DFT results

[HISS] β-Ga₂O₃, N-for-O substitution (NO), on the O site with 3 Ga neighbours at a mean 1.87 Å, net spin 0 μB at charge +1 and 1 μB at charge 0 (remark: a lower electronic state was found; one vibration describes it poorly; from an extrapolated curve; such values missed their lab check): Huang–Rhys S of the final charge state 0 after a vertical transition at the geometry of charge state +1 = 130
[rev-vdW-DF2] the reaction RhF6(g) + 3 H2O(g) → Rh(s) + 3/2 O2(g) + 6 HF(g) (remark: this method missed its lab check, putting depositions too far uphill): ΔE_elec of reaction = -0.02 eV, free energy change of the reaction at 200 °C, 1 bar of each gas = -2.53 eV, free energy change of the reaction at 300 °C, 1 bar of each gas = -3.01 eV, free energy change of the reaction at 400 °C, 1 bar of each gas = -3.49 eV
[HSE06 on r2SCAN geometries] low-density amorphous InGaZnO₄ (5.53 g/cm³), Ga atom (bonded to 4 O at 1.83 to 1.94 Å), defect-free, quenched sample 3 (remark: such values missed their lab check; a learned potential made the glass): C_Q (e²qQ/h) of ⁷¹Ga = 23.5 MHz
[r2SCAN+rVV10] Te-doped monoclinic Hf₀.₅Zr₀.₅O₂ (P21/c) with 6.25% of cation sites substituted, stress-free, one quasi-random Hf15Zr15Te2O64 cell: calculated density = 7.875 g/cm3, effective polar optical phonon frequency = 339 cm⁻¹
[r2SCAN-D4//ωB97X-D3(BJ)] the gas-phase dissociative ionization e⁻ + AsClBr → AsCl + Br⁺ + 2 e⁻ (remark: not checked against measurements): reaction threshold energy from thermochemistry at 0 K = 14.55 eV
[r2SCAN+rVV10] polar orthorhombic (Pca21) ZrO2 with Pb on 9.38% of the cation sites and compensating vacancies on 4.69% of the O sites, stress-free, one quasi-random Zr29Pb3O61 cell, single domain, axis 1 the long one and 3 along the polarization as counted from fluorite (remark: not checked against measurements): 33 component of the piezoelectric stress tensor e = -1.65 C m⁻², 31 component of the piezoelectric stress tensor e = -1.78 C m⁻², 32 component of the piezoelectric stress tensor e = -2.58 C m⁻², 15 component of the piezoelectric stress tensor e = -0.29 C m⁻², 24 component of the piezoelectric stress tensor e = 0.62 C m⁻²
[transition-state theory on r2SCAN+rVV10] amorphous Ta₂O₅ surface with an OH density of 4.7 nm⁻², reaction O-H* + HfCl4 → O-HfCl3* + HCl at a full inhibitor layer of acetylacetone (enol) (bound by Hacac + OH* → C5H7O2* + H2O; 3.1 per nm²), 1.27 nm² cell, gas at 10 Pa (remark: not checked against measurements; one patch of a glass that a learned potential made; the slab has a lower form; with estimated vibrations): log10[k_des(product) (s⁻¹)] at 250 °C = 11.9, log10 of the reactive sticking probability at 250 °C = 0.0
[r2SCAN+rVV10] restructured clean m-HfO₂(001) after adsorption of 5.7 HCl molecules per nm², reaction HCl(g) → HCl(surface, split or whole), 1.05 nm² cell (remark: not checked against measurements; a rebuilt layer, which a real surface needn't reach): cumulative average reaction energy up to this coverage, starting from zero = -1.80 eV, mean reaction energy between 2.8 nm⁻² and this coverage = -1.40 eV
[rev-vdW-DF2] reaction 2 Ru(dmbd)(CO)3(g) + Si3H8(g) → Ru2Si3(s) + 6 C2H2(g) + 6 CO(g) + 8 H2(g), dmbd: 2,3-dimethylbutadiene (remark: this method missed its lab check, putting depositions too far uphill): ΔE_elec of reaction = 17.36 eV, free energy change of the reaction at 200 °C, 1 bar of each gas = 4.46 eV, free energy change of the reaction at 300 °C, 1 bar of each gas = 2.16 eV, free energy change of the reaction at 400 °C, 1 bar of each gas = -0.15 eV
[DD-r2SCAN] GaAs, defect pair of the As vacancy and a C-for-As substitution (VAs–CAs), in its lowest form at each charge: lowest eigenvalue of the elastic dipole tensor in charge state +2, with the Fermi level at the VBM (positive for lattice expansion) = -4.3 eV, middle eigenvalue of the elastic dipole tensor, charge state +2, EF at the valence band maximum (positive for lattice expansion) = -3.7 eV, P_max(q = +2, EF = E_VBM), largest eigenvalue of the elastic dipole tensor (positive = expansion) = 0.3 eV
[ωB97M-V/SMD//B3LYP-D4] the first transition state in the aqueous cleavage of the Ga-O bond of Ga(OH)2(H2O)-OGa(OH)2(H2O) (a cluster model of Ga2O3) by HCl, 3 further explicit waters, etchant at 1 mol/L, its parts already together, a path on which the metal first binds the new group; at this point: Ga-Cl forms: Ga-O WBO (bond to leaving group) = 0.51, net atomic charge of the gallium centre from intrinsic atomic orbitals = 1.37 e, IAO atomic charge on the departing O atom = -0.82 e, Wiberg bond order of the Ga–Cl bond being formed = 0.18
[ωB97M-V//ωB97X-D3(BJ)] gas-phase dissociation TeCl(SMe) → TeCl + SMe (remark: not checked against measurements): 0 K bond dissociation energy = 2.16 eV
[r2SCAN+rVV10] Ca and Ti co-doped wurtzite Al₀.₆₇Sc₀.₃₃N (2.08% and 2.08% of cation sites, respectively), stress-free, one quasi-random Al30Sc16TiCaN48 cell: effective coordination of Ti atoms = 4.0, mean bond distance of Ti to its bonded neighbours = 1.947 angstrom, effective coordination of N atoms = 3.8, mean bond distance of N to its bonded neighbours = 1.951 angstrom
[r2SCAN on r2SCAN+rVV10 geometries] V-substituted 2H-WS₂ (P63/mmc, 4.17% of W replaced, N_V = 7.7×10²⁰ cm⁻³), bulk layered crystal, periodic array of neutral dopants, at the undoped r2SCAN+rVV10 lattice, no spin-orbit coupling (remark: not checked against measurements): rms hole–defect scattering matrix element of the dopant multiplied by supercell volume Ω, for q = 0.66 Å⁻¹ at 0.67 eV from the valence band maximum = 81 eV Å³
[r2SCAN-D4//ωB97X-D3(BJ)] gas-phase DEA reaction OCH₃ + e⁻ → CH₃⁻ + O, parent molecule: methoxy radical (remark: not checked against measurements): reaction threshold energy from thermochemistry at 0 K = 4.02 eV
[DFT-r2SCAN] amorphous In-Ga-Zn oxide (In:Ga:Zn = 1:3:2), O atom (bonded to 2 Ga and 1 Zn at 1.79 to 2.24 Å), defect-free, quenched sample 3 (remark: such values missed their lab check; a learned potential made the glass; the sign means little, as η is near 1): ¹⁷O quadrupolar coupling constant C_Q = -5.55 MHz, EFG tensor asymmetry = 0.90
[rev-vdW-DF2] Ru(tmm)(CO)3 adsorbed on Ru(0001) precovered with 7.5 H per nm², 1.59 nm² cell, tmm: trimethylenemethane (remark: an adsorbed state may be short-lived): longest C–O bond in the adsorbed species = 1.21 angstrom
[r2SCAN-D4//PBE0-D3(BJ)] gas-phase reaction SiHMe(OEt)2 + NH3 → SiMe(NH2)(OEt)2 + H2: ΔrH(298 K) = -65.0 kJ/mol
[ωB97M-V//ωB97X-D3(BJ)] the gas-phase dissociation AlCl2(OCH2CF3)⁻ → AlCl(OCH2CF3)⁻ + Cl (remark: not checked against measurements): D(0 K) = 3.80 eV
[ωB97X-D3(BJ)] gaseous AlCl(OH2)⁻, doublet, in loosely held pieces, anion of: aquachloroaluminium: zero-point vibrational energy = 0.663 eV, ω_min (harmonic) = 82 cm⁻¹, highest harmonic vibrational frequency = 3812 cm⁻¹
[harmonic transition-state theory on optB88-vdW//rev-vdW-DF2] the reaction NH* + O* → OH* + N* on Si-terminated Mo3Si(110) (remark: the same calculation in rev-vdW-DF2 missed its lab check on barriers): log10(kf/s⁻¹) at 200 °C, per site at unit coverages = 6.1, log10(kf/s⁻¹) at 300 °C, per site at unit coverages = 7.3, log10(kf/s⁻¹) at 400 °C, per site at unit coverages = 8.2, log10 of the backward rate constant in site⁻¹ s⁻¹ at 300 °C and unit coverages = 12.4
[rev-vdW-DF2] HCl* → Cl* + H* on Al-terminated θ-CuAl₂(001) (remark: not checked against measurements): reaction energy E_rxn, non-interacting separate adsorbates = -1.48 eV
[one-shot HSE06 on r2SCAN+rVV10 orbitals and geometries] freestanding Hf₀.₅Zr₀.₅O₂ membrane with (210) faces and 12 cation layers, derived from the antipolar orthorhombic Pbca polymorph, indexed on a 10.0 × 5.2 × 5.1 Å cell, Hf and Zr in alternate planes, bare (remark: not checked against measurements; the k-mesh can miss a band edge): ionization energy (IE) on the side with the higher vacuum energy = 6.63 eV, lower of the two faces' vacuum levels minus the valence band edge energy = 6.45 eV, electron affinity (EA) at the higher-vacuum-level face = 1.52 eV, E_vac − E_CBM on the side where the vacuum level is lower = 1.34 eV, calculated band gap (counting any surface states) = 5.11 eV
[rev-vdW-DF2] the reaction Al(CH3)3Cl* + MoO2Cl* → Al(CH3)2Cl* + MoO2(CH3)Cl* on Mo(111) (remark: this method missed its lab check; close to its periodic image, so may depend on the cell's size; the barrier may be far too high, as the path may not begin at the reactant's lowest pose; only an estimate, as no saddle converged; further bonds break past the saddle): energy barrier measured from the isolated adsorbed reactants = 0.90 eV